Computed values

Formula  Space group  System  Theory  Remark  Result
In2 Pt1 Sr1  Cmcm, No. 63  -  r2SCAN  -  dω/dP of the highest-frequency phonon 4.7 cm-1/GPa; mode Grüneisen parameter of the highest-frequency phonon 1.70; lowest mode Grüneisen parameter γ<sub>i</sub>, excluding modes below 50 cm-1 0.8; volumetric elastic modulus 57 GPa
Mn1 Se5 Zn4  Cm, No. 8  -  r2SCAN and PBEsol+U  signs depend on the cell's orientation  e<sub>11</sub> component of the piezoelectric stress tensor 0.03 C/m²; e<sub>12</sub> component of the piezoelectric stress tensor 0.00 C/m²; e<sub>13</sub> component of the piezoelectric stress tensor -0.02 C/m²; e<sub>15</sub> component of the piezoelectric stress tensor 0.01 C/m²; e<sub>24</sub> component of the piezoelectric stress tensor -0.03 C/m²; e<sub>26</sub> component of the piezoelectric stress tensor -0.01 C/m²
Zn3(BO3)(PO4)  Cm  electrons  r2SCAN with spin–orbit coupling  -  peak τ-scaled power factor σS²/τ at 300 K 2.8 ×10¹⁰ W/(m K² s); peak τ-scaled power factor σS²/τ at 600 K 7.7 ×10¹⁰ W/(m K² s); peak τ-scaled power factor σS²/τ at 900 K 14 ×10¹⁰ W/(m K² s)
EuHfS3  Pnma  -  r2SCAN  -  rms atomic displacement of europium per Cartesian direction at 0 K 0.040 Å; rms atomic displacement of hafnium per Cartesian direction at 0 K 0.032 Å; rms atomic displacement of sulfur per Cartesian direction at 0 K 0.052 Å
actinium oxychloride  P4/nmm, No. 129  at T = 300 K  r2SCAN  -  median phonon group velocity (heat-carrying modes, κ<sub>max</sub> direction) 1.7 km s⁻¹; median lifetime of phonons carrying heat along the best-conducting direction 9.5 ps
Ag2 In2 S1 Te3  C2, No. 5  at T = 300 K  r2SCAN+rVV10  -  ω at 50% κ<sub>ph</sub> accumulation 17 cm^-1; ω at 90% κ<sub>ph</sub> accumulation 67 cm^-1
In2O3  Pbcn  electrons  r2SCAN with spin–orbit coupling  -  thermoelectric power at 300 K and a carrier density of 1e+18 cm⁻³ -274 μV/K; thermoelectric power at 300 K and a carrier density of 1e+19 cm⁻³ -107 μV/K; thermoelectric power at 300 K and a carrier density of 1e+20 cm⁻³ -28 μV/K
CuInSiSe4  I-4  -  r2SCAN+rVV10  -  rms atomic displacement of copper per Cartesian direction at 0 K 0.054 Å; rms atomic displacement of indium per Cartesian direction at 0 K 0.042 Å; rms atomic displacement of silicon per Cartesian direction at 0 K 0.049 Å; rms atomic displacement of selenium per Cartesian direction at 0 K 0.044 Å
O4 Sr3 Zn1  Cmmm, No. 65  -  r2SCAN  -  minimum zinc–oxygen bond distance d<sub>min</sub> 2.24 Å; minimum strontium–oxygen bond distance d<sub>min</sub> 2.43 Å
Ni1 Se7 Ta2  C2/m, No. 12  -  HSE06 with spin–orbit coupling  -  intrinsic conductivity per unit relaxation time (σ/τ) at T = 300 K 18 ×10¹⁸ per Ω m s; intrinsic conductivity per unit relaxation time (σ/τ) at T = 600 K 19 ×10¹⁸ per Ω m s; intrinsic conductivity per unit relaxation time (σ/τ) at T = 900 K 21 ×10¹⁸ per Ω m s
Al2 Br8 Ti1  C2/c, No. 15  -  r2SCAN+U+rVV10  -  root-mean-square displacement of aluminum atoms along a at 298 K 0.148 Å; root-mean-square displacement of aluminum atoms along b at 298 K 0.161 Å; rms displacement of Al along c at 298 K 0.131 Å; root-mean-square displacement of titanium atoms along a at 298 K 0.156 Å; root-mean-square displacement of titanium atoms along b at 298 K 0.152 Å; rms displacement of Ti along c at 298 K 0.125 Å
Sn1 Te4 Zn2  P-42m, No. 111  at T = 600 K  r2SCAN+rVV10  -  median phonon MFP for thermal transport 31 nm; median group speed of heat-conducting phonon modes 1.6 km s⁻¹; median relaxation time of heat-carrying phonons 17 ps
CaRh2O4  Pnma  -  r2SCAN  -  total (electronic + ionic) dielectric constant 12.9
Ag2 S5 Sr2 Zr1  C2/m, No. 12  -  r2SCAN  -  root-mean-square displacement of silver atoms along a at 298 K 0.176 Å; root-mean-square displacement of silver atoms along b at 298 K 0.207 Å; rms displacement of Ag along c at 298 K 0.157 Å; root-mean-square displacement of strontium atoms along a at 298 K 0.119 Å; root-mean-square displacement of strontium atoms along b at 298 K 0.091 Å; rms displacement of Sr along c at 298 K 0.106 Å
Cu1 Sc1 Se1 Sr1 Te2  Cmcm, No. 63  at T = 300 K  r2SCAN+rVV10  -  lattice thermal conductivity along the a axis within a single 100 nm grain 2.5 W/(m K); lattice contribution to the thermal conductivity along b within one grain of size 100 nm 1.1 W/(m K); grain-interior phonon thermal conductivity parallel to c at 100 nm grain size 1.7 W/(m K)
SrTiIrO6  P312  at 600 K  r2SCAN  -  lattice thermal conductivity along the a axis 2.3 W/(m K); b-axis lattice thermal conductivity 2.3 W/(m K); phonon thermal conductivity parallel to c 1.3 W/(m K)
BaCdPF  P4/nmm  at 300 K  r2SCAN  -  lattice thermal conductivity along the a axis within a single 100 nm grain 3.5 W/(m K); lattice contribution to the thermal conductivity along b within one grain of size 100 nm 3.5 W/(m K); grain-interior phonon thermal conductivity parallel to c at 100 nm grain size 1.6 W/(m K)
CsAuTe  Pmma  -  r2SCAN with spin–orbit coupling  -  undoped Seebeck coefficient at 900 K in the density-of-states scattering model -694 μV/K
Ge1 Sb1 Se1  Pnna, No. 52  at T = 300 K  r2SCAN+rVV10  -  lattice thermal conductivity 1.9 W/(m K); isotopically pure lattice thermal conductivity 2.0 W/(m K); phonon thermal conductivity for a grain size of 100 nm 1.2 W/(m K); thermal diffusivity of the lattice 1.5 mm²/s; isochoric heat capacity per unit volume 1.33 MJ/(m³ K); anharmonic linewidth/frequency (heat-capacity-weighted, %) 1.2
As4 Cd2 Ge1 Sn1  I-4, No. 82  -  r2SCAN with spin–orbit coupling  The undoped crystal's own electrons and holes change the coefficient by 10 μV/K or more up to 10¹⁸ per cm³ at 300 K, up to 10¹⁹ at 600 K and up to 10²⁰ at 900 K, and the second set's often at heavier doping and lower temperature too. Those values, of which some even have their sign reversed, hang on the gap, and on giving electrons and holes the same relaxation time. r2SCAN usually makes a gap too narrow. HSE06 gives these bands a gap of 0.39 eV  undoped conductivity σ along lattice vector a divided by scattering time τ at 300 K 0.19 ×10¹⁸ per Ω m s; undoped conductivity σ along lattice vector a divided by scattering time τ at 600 K 0.70 ×10¹⁸ per Ω m s; undoped conductivity σ along lattice vector a divided by scattering time τ at 900 K 1.5 ×10¹⁸ per Ω m s; intrinsic c-axis conductivity normalised by the relaxation time τ at 300 K 0.29 ×10¹⁸ per Ω m s; intrinsic c-axis conductivity normalised by the relaxation time τ at 600 K 0.95 ×10¹⁸ per Ω m s; intrinsic c-axis conductivity normalised by the relaxation time τ at 900 K 1.9 ×10¹⁸ per Ω m s
chalcopyrite InAlAs<sub>2</sub>  -  indium 3d5/2 core state  HSE06  -  VBM-referenced binding energy (BE) 441.12 eV
Cu2 Ge1 S2 Te2 Zn1  C2, No. 5  at T = 300 K  r2SCAN  -  third-order anharmonic force in classically sampled thermal configurations as a percent of the harmonic force 22; Γ<sub>4ph</sub> as a percentage of Γ<sub>total</sub> for heat-carrying phonons 12; 100 × κ<sub>C</sub>/(κ<sub>P</sub> + κ<sub>C</sub>) 1
Ni2ZrSb  P63/mmc  -  PBEsol with spin–orbit coupling  -  a-axis resistivity at 300 K 40 micro-ohm cm; ρ (I ∥ c) at 300 K 150 micro-ohm cm
Sr3Mn2RhO9  P-3m1  -  r2SCAN+U  has imaginary modes; without LO-TO splitting  highest optical phonon frequency at Γ 696 cm^-1